Simulation summary

formula  system  functional  remark  isotropic part of the ²⁹Si hyperfine tensor [MHz]  axial spin-dipolar term b of the ²⁹Si A-tensor (A∥ = a_iso + 2b) [MHz]
elemental silicon (Si)  point defect Cl_{Si}, charge +2, spin 1/2, about C2v symmetry, nucleus: Si with 4 Si at 2.35 to 2.36 Å, 5.68 Å from the atom with the most spin, mean of 2 alike  PBEsol on HSE06 geometries  another electronic state than HSE06's; the isotropic part lacks core polarization  -1.83  0.33